Simulation summary

When the etch step *AlF + HCl(g) → *AlF-Cl + H (on 1 O) (HCl splitting its H-Cl bond) on a-Al$_{2}$O$_{3}$ (7.2 F/nm²) (at a site with one Al that starts bonded to F at 1.78, O at 1.80, O at 1.88, O at 1.88 and O at 1.88 Å, 1.11 nm² cell) is calculated with r²SCAN+rVV10 (remark: one patch of a glass that a learned potential made; one site of one small amorphous model; the surface is metastable, as it has a lower form; charges from the smooth valence density), the Bader charge on the reacting O in the TS is -1.57 e, the Bader charge on the reacting Al in the TS is 2.52 e, the Bader charge on the reacting Cl in the TS is -0.55 e and the Bader charge on the reacting H in the TS is 0.48 e.

We ran LAK on r²SCAN geometries on a Ga atom (bonded to 4 O; 3.91 Å from the defect) at an O vacancy holding two H (charge 0; as two H on metals; the missing O was bonded to 2 In and 1 Ga; nearest metals Ga at 1.8 Å, In at 2.3 Å, In at 2.4 Å, Ga at 3.2 Å and Ga at 3.4 Å) in low-density a-InGaZnO$_{4}$ (ρ = 5.24 g/cm³) (remark: such values missed their lab check; a learned potential made the glass) and found that its C_Q (e²qQ/h) of ⁷¹Ga is 14.5 MHz.

We ran r²SCAN+rVV10//rev-vdW-DF2 on CHCCCHO(ads) → CCCHO(ads) + CH(ads) on Mo(110) (remark: not checked against measurements) and found that its reaction energy for separately adsorbed reactants and products is -0.51 eV.

We ran r2SCAN meta-GGA on wurtzite-type ZnO with calcium substituted on 25% of the cation sites (stress-free, one quasi-random Zn36Ca12O48 cell) (remark: not checked against measurements) and found that its electromechanical coupling factor kt² is 19.7 %.

We ran r²SCAN+rVV10 with PBEsol's Born charges and ε∞ on KNbO$_{3}$ (perovskite) ((001) film at +3% biaxial strain, space group Amm2, pseudocubic axes a ≤ b, single domain at 0 K and fixed strain) (remark: this method missed its lab check; the cell is polar, so this may be a frozen ferroelectric's response) and found that its average total (electronic + ionic) dielectric constant is 30.4, its through-thickness static relative permittivity is 58.9, its static relative permittivity along the a axis is 16.1, its b-axis static dielectric constant is 16.1 and its static permittivity ε$_{c}$ is 58.9.

When the S–Re pair (neutral atoms, isolated) (lowest electronic state found, spin-unrestricted) is calculated with scalar-relativistic LDA (remark: unlike r2SCAN's), the N$_{α}$ − N$_{β}$ at R = 0.8 Å is 1 and the N$_{α}$ − N$_{β}$ at R = 2 Å is 3.

We ran PBE0-D3(BJ)/SMD//B3LYP-D4 on the aqueous cleavage of the Si-Ge bond of SiH2(OH)-Ge(GeH3)3 (a cluster model of SiGe) by HF (3 further explicit waters, etchant at 1 mol/L, associative path) (remark: this method missed its lab check; in ωB97M-V/SMD it lies below a neighboring minimum, so is no barrier from that side) and found that its relative free energy of TS2 at 25 °C (Si-Ge cleavage, separated reactants taken as zero) is 51.3 kJ mol⁻¹.

We ran r²SCAN-D4/SMD//B3LYP-D4 on the transformation of HF plus GeHF(GeH$_{3}$)$_{2}$ into GeF$_{2}$(GeH$_{3}$)$_{2}$ plus H$_{2}$ under aqueous conditions (undissociated molecules at 1 mol/L in pure water, no explicit solvent) (remark: checked against only a few measurements; the continuum hydrates HF too weakly) and found that its G(products) − G(reactants) at 25 °C is -53.8 kJ mol⁻¹.

We ran scalar-relativistic r²SCAN on the Cu–Ta pair (neutral atoms, isolated) (lowest electronic state found) and found that its highest occupied one-electron energy level at an internuclear separation of 1.4 Å is -3.75 eV, its highest occupied one-electron energy level at an internuclear separation of 1.5 Å is -4.32 eV, its highest occupied one-electron energy level at an internuclear separation of 1.6 Å is -4.31 eV, its highest occupied one-electron energy level at an internuclear separation of 1.8 Å is -4.18 eV, its highest occupied one-electron energy level at an internuclear separation of 2 Å is -4.07 eV and its highest occupied one-electron energy level at an internuclear separation of 2.2 Å is -4.06 eV.

When the O vacancy ($\mathrm{V_{O}}$) in rutile (titanium dioxide) (charge +1, spin 1/2, about Cs symmetry, nucleus: Ti with 5 O at 1.75 to 1.98 Å, 2.84 Å from the atom with the most spin) is calculated with HSE06 hybrid DFT (remark: hardly checked against measurements for such a metal; the defect's images may have set the spin's place; much of the isotropic part may be the PAW potential's error; its structure isn't quite that of the measured centre; the orbital term is left out, and may be large), the principal value of A(⁴⁷Ti) with the smallest magnitude is -1.34 MHz, the intermediate-magnitude principal value of the ⁴⁷Ti hyperfine tensor is -1.78 MHz, the largest-magnitude principal value of the ⁴⁷Ti hyperfine tensor is -3.94 MHz and the core contribution to A$_{iso}$(⁴⁷Ti) is 3.57 MHz.

We ran r²SCAN+rVV10 on the reaction Si2H6(g) → Si2H5* + H* (dissociative adsorption) at two bonded surface atoms (bare Si and bare Si) on otherwise H-saturated Si(110) (1.25 nm² cell) and found that its R(Si-Si) in the transition-state geometry, new bond is 2.90 Å, its transition-state interatomic distance of the H–Si bond made in the reaction is 1.59 Å, its TS bond length of the Si–H bond that is cleaved is 1.73 Å and its lower bound on the imaginary frequency of the transition state is 152 1/cm.

We ran r²SCAN-D4//ωB97X-D3(BJ) on gaseous Ni(iPr-amd)⁻ (singlet, rearranged, anion of: (N,N'-diisopropylacetamidinato)nickel) (remark: lacks the spin-orbit correction) and found that its E$_{el}$(S = 1) − E$_{el}$(S = 0) is 0.00 eV.

When the splitting of surface-bound AlF into adsorbed aluminum and fluorine atoms on Rh(111) is calculated with RPBE//rev-vdW-DF2 (remark: this method puts whole depositions too far uphill), the reaction energy for separately adsorbed reactants and products is 2.42 eV.

We ran LAK on interstitial O in a stack of monoclinic HfO$_{2}$(001) sandwiched between TaN(001) electrodes (1.9 Å from the electrode's outer plane at interface 1, 7.5×10¹³ per cm²) (remark: one site in one model; the defect moves or rebonds away from this site) and found that its Bader electrons gained by the electrode from the defect is 0.00 and its charge state of the O atom by Bader charge partitioning is -1.33 e.

We ran r²SCAN+rVV10 on one H2O molecule in Ga$_{2}$O$_{3}$ with an amorphous structure (at one cell's bottleneck, centred 1.86 Å from the nearest atom of the undisturbed glass, closest contact H to O 1.37 Å, at the transition state) (remark: a learned potential made the glass; for the intact gas, which may also react with the glass; the gas reacts beyond the saddle; one of the path's saddles is unconfirmed, so the barrier may be too low) and found that its atoms-in-molecules (AIM) net molecular charge is 0.00 e, its internuclear distance of the longest bond in the molecule is 1.037 Å, its max. atomic displ. (host atoms) is 0.62 Å and its strain energy of the glass network is 2.00 eV.

We ran HSE06 hybrid DFT on chromium atom replacing zirconium in a free-standing 1T-ZrSe$_{2}$ monolayer (remark: a carrier spreads over the cell; such sites, shapes and spins missed their lab check) and found that its Cr–Se bond length to the nearest neighbor (q = 0) is 2.60 Å and its Bader charge of the Cr atom in charge state 0 is 1.27 e.

When the gas-phase reaction Hf(CH3O)3Cp + Si(NH2)4 → Hf(CH3O)3(NH2) + Si(NH2)3(cyclo[CHCHCHCHCH]) (second reactant: a molecular model of an amino group; surface modeled: silicon nitride) is calculated with PBE0-D3(BJ)//ωB97X-D3(BJ) (remark: not checked against measurements; another of the model's groups binds in the highest saddle, which may lie too low), the ΔH$_{TS}$ (298 K, singlet, step 1 of 2, vs. separated reactants) is 78.4 kJ mol⁻¹.

We ran rev-vdW-DF2 on the reaction Al(C2H5)2(Cp)* → Al(C2H5)(Cp)* + C2H5* on Al/Co-terminated CoAl(110) (remark: this method missed its lab check; the program warned about an electronic state; the top lies below the separated reactants or products) and found that its forward barrier E$_{a}$,fwd, referenced to the adsorbed reactant is -0.03 eV and its energy of the activated complex relative to the reactant in the gas phase is -3.10 eV.

When wurtzite ZnO:Ge with 4.17% cation-site substitution and 4.17% of cation sites vacant for charge compensation (stress-free, one quasi-random Zn44Ge2O48 cell) is calculated with r2SCAN meta-GGA (remark: not checked against measurements), the static relative permittivity ε$_{r}$ normal to c at constant strain is 8.93 and the ε$_{zz}$ (static, z ∥ c) at constant strain is 10.44.

When Ru(tmm) adsorbed on Ru(0001) (tmm: trimethylenemethane) is calculated with rev-vdW-DF2, the adsorbate net charge from Bader charge analysis is -0.48 e, the Δφ on adsorption at 1.02 nm² per adsorbate is -0.94 eV and the upper end of the adsorbate's harmonic vibrational spectrum is 2999 1/cm.

We ran PBEsol ΔSCF on r²SCAN+rVV10 geometries on a C atom (bonded to 3 H and N; one of 6 alike) of intact adsorbed ZrCp(NMe2)3 on Si-terminated bare CoSi$_{2}$(111) surface (outermost trilayer Si-Co-Si) (coverage 0.91 per nm²) (remark: its lab check passed, but had no case like this) and found that its Fermi-referenced C 1s XPS binding energy calibrated to a single measured peak is 285.37 eV.

When an isolated pair of neutral Ca and Tc atoms (lowest electronic state found, classical scattering by the repulsive part of the potential, by centre-of-mass energy) is calculated with scalar-relativistic CCSD(T) (remark: not checked against measurements; less sure, as one determinant describes the pair poorly), the transport cross-section σ$_{tr}$ at E = 100 eV is 3.88 Å², the transport cross-section σ$_{tr}$ at E = 300 eV is 2.42 Å², the transport cross-section σ$_{tr}$ at E = 1000 eV is 1.31 Å² and the transport cross-section σ$_{tr}$ at E = 3000 eV is 0.647 Å².

We ran DD-r²SCAN on an interstitial Ti atom ($\mathrm{Ti_{i}}$) in β-silicon nitride in No. 176 (in its lowest form at each charge) (remark: not checked against measurements) and found that its (+2/+1) charge transition level above the VBM is 3.36 eV, its pressure coefficient of the energy separation from the VBM up to the (+2/+1) level is 0 meV/GPa and its pressure coefficient of E$_{C}$ − ε(+2/+1) is 14 meV/GPa.

When the aqueous cleavage of the P-O bond of [PH(O)(OH)-OPH(O)2]⁻ by water (3 further explicit waters, in pure water, direct path with no adduct) is calculated with B3LYP-D4/C-PCM (remark: this method missed its lab check), the G(top) − G(bottom) at 25 °C for the two points that set the ωB97M-V barrier is 104.2 kJ mol⁻¹.